Calculated properties

With RPBE, we obtain for Ti3CrMo2N6 (P-6) (remark: doubtful: it includes the strain energy of another functional's geometry) a mixing enthalpy with respect to P-6 TiMoN<sub>2</sub> and P-6 TiCrN<sub>2</sub> of 2.313 meV per atom.